{"formula": "diffusion of thorium in bulk iridium", "xc": "RPBE+D4", "remark": "the same calculation in r2SCAN missed its lab check", "substitutional thorium energy relative to the most stable thorium state there [eV]": 0.00, "energy of the Th–vacancy complex on Ir sites above the most stable Th configuration there [eV]": 1.32}